DFT results

According to harmonic transition-state theory on r2SCAN+rVV10//rev-vdW-DF2, the dissociation of adsorbed SiCl2N(CH3)2 into adsorbed SiClN(CH3)2 and Cl on Si/Ti-terminated C54 TiSi2(131) (a < b < c setting) (remark: the same calculation in rev-vdW-DF2 missed its lab check on barriers; a reactant or product has no intact minimum) has a log10 of the forward rate constant in s⁻¹ at 200 °C of 12.2, a log10 of the forward rate constant in s⁻¹ at 300 °C of 12.3 and a log10 of the forward rate constant in s⁻¹ at 400 °C of 12.3.